compound	symmetry	system	functional	electron-phonon coupling λ in r2SCAN, with any correction for spin-orbit coupling
La7Rh5	C2/m	-	linear response in r²SCAN	0.57
Rh3LaB2	P6/mmm	spin-orbit: if heavy	linear response in r²SCAN	0.83
Ni4Sc3Si4	Immm	-	linear response in r²SCAN	0.26
MnP-type NiSi	Pnma	-	linear response in r²SCAN	0.22
beta′-ZnAg	-	-	linear response in r²SCAN	0.40
C49-TiSi2	-	-	linear response in r²SCAN	0.20
BeCu4Nd	P-6m2	-	linear response in r²SCAN	0.58
In3Ti	I4/mmm	-	linear response in r²SCAN	0.21
ZrGa	I41/amd	-	linear response in r²SCAN	0.26
La4GeS3	I4/mmm	-	linear response in r²SCAN	0.27
VMo5B4	P4/m	-	linear response in r²SCAN	0.56
AlRhCa	Pnma	spin-orbit: if heavy	linear response in r²SCAN	0.38
Cu4SrSi3	P4/mmm	spin-orbit: if heavy	linear response in r²SCAN	0.37